Simulation summary

According to HISS, H at an interstitial site in amorphous In-Zn oxide (In:Zn = 1:5 at. ratio) (Fermi energy at EC, chemical potential set by ½H₂) (remark: a learned potential made the glass; not checked against measurements; some of its traps are shallow in r2SCAN, and may ionise in a larger cell) has a SD of E_form over sites (charge state -1) of 0.35 eV.